HSE run on RbTlMgF4 (I4mm) finished: calculated minimum direct energy gap = 5.35 eV, calculated Eg^SOC = 5.07 eV, calculated direct gap Eg,dir with spin-orbit coupling included = 5.07 eV
r²SCAN run on Rb2Ni2PdS4 (Fmmm) finished: Ni–S nearest-neighbor distance = 2.21 Å, Pd–S nearest-neighbor distance = 2.35 Å, Rb–S nearest-neighbor distance = 3.44 Å
r²SCAN run on SrPd3 intermetallic (R-3m) finished: n(Pd 4d) per atom summed over filled states = 9.5, band center ε_4d − EF of occupied Pd states = -2.42 eV
r2SCAN shifted to the HSE06 gap run on cesium magnesium hydride (Cs2MgH4) (Pnma) finished: zero-frequency electronic refractive index = 1.67, ε∞ = 2.79, n(589 nm) = 1.71, long-wavelength Δn = 0.007, birefringence (λ = 589 nm) = 0.007, Abbe's number = 23
r2SCAN+rVV10 run on mercury zinc selenide (Hg2ZnSe3) (Cc) finished: stiffness coefficient c46 = -7.2 GPa
r²SCAN run on Mg5PtAu2 intermetallic (Pbam) finished: CIELAB lightness = 92, color coordinate a* = -2, CIELAB b* = 6, CIELAB chroma C* = 6
r2SCAN+rVV10 run on lithium barium bromide (Li2BaBr4) (I-42d) finished: distance to the convex hull = 54 meV/atom, cohesive energy (E_coh) = 3.66 eV/atom, theoretical density = 3.78 g cm⁻³
r²SCAN run on Rh5In3 (Cmmm) finished: Drude plasma frequency = 3.52 eV, √⟨v_F²⟩ = 3.39 ×10⁵ m/s, ρ0λ product = 14.6 ×10⁻¹⁶ Ω m², minimum plasma energy ħω_p = 3.35 eV, highest plasma frequency ωp in any direction = 3.72 eV, ρ0λ along the best axis = 13.6 ×10⁻¹⁶ Ω m²